Calculations on Mo$_{2}$AlKO$_{8}$ (P$\bar{3}$m1) with r²SCAN yield a shear modulus of 30.8 GPa, a Young's modulus of 75.0 GPa, a Poisson ratio of 0.22, a density of 3.42 g/cm³, a hydrostatic bulk modulus of 34.0 GPa and a universal anisotropy index of 1.4. In the lab, it shows a density of 3.4 g/cm³ (X-ray density).
With r²SCAN, we obtain for ZnRu$_{2}$P (Cmcm) a volume of 14 Å³ per atom.
With r2SCAN+rVV10, we obtain for Ba4In2Te2S5 (P4/mbm) a mean Bader charge (Ba) of 1.47 e, a mean Bader charge (In) of 1.06 e, a mean Bader charge (Te) of -0.82 e and a mean Bader charge (S) of -1.27 e.
Calculations on VAg$_{3}$Se$_{4}$ (Pmn2$_{1}$) with r2SCAN+rVV10 yield a volume of 25 Å³ per atom.
With r2SCAN+rVV10, we obtain for Ba5As2O2 (Fmmm) a volume of 32 Å³ per atom.
Calculations on honeycomb layered Co$_{2}$Na$_{3}$SbO$_{6}$ with r2SCAN+U yield a magnetisation of 0.53 T.
With r2SCAN+U, we obtain for TcFeAcO$_{6}$ (P312) a sizes of spin moments (with spin-orbit coupling, Fe) of 3.96 μB and a sizes of spin moments (with spin-orbit coupling, Tc) of 0.52 μB.
Calculations on V$_{2}$Nb$_{3}$Ge$_{3}$ (P6$_{3}$/mcm) with r²SCAN yield an electrons per atom (filled shells, Nb 4d) of 4.3, a band centre from the Fermi level (filled shells, Nb 4d) of -2.28 eV, an electrons per atom (filled shells, V 3d) of 4.0, a band centre from the Fermi level (filled shells, V 3d) of -1.89 eV, an electrons per atom (filled shells, Ge 4s) of 1.3 and a band centre from the Fermi level (filled shells, Ge 4s) of -9.65 eV.